Simulation summary

crystal	functional	effective correlation energy U [eV]	binding energy Eb [eV]
3-fold coordinated VO with neighboring Nb and Sr in HfO2 for Δμ(O) = −2 eV	HSE06 hybrid DFT	0.714	2.06